[DFT (PBEsol)] PtPd2Ni4 (R3m), (11-20) facet, 4.0-Å-thick slab: E_vac − E_F = 4.85 eV
[rMS-RPBEl] In6GaP5As2 (Cm), neutral As-on-P antisite (site 4 of 5), 42-atom cell, from the pure elements (remark: doubtful: it includes the strain energy of another functional's geometry): E_form = 0.08 eV
[DFT (LDA)] Y2MnPt3Si4 (P-4m2), Mo substituting for Mn, 1 in 4 (remark: doubtful: it includes the strain energy of another functional's geometry): substitution energy = 0.87 eV
[HISS] Ta2NbB6 (P-31m), neutral point defect V(Ta), 27 atoms per supercell: DOS near E_F (about ±0.4 eV) = 0.189 states/eV per atom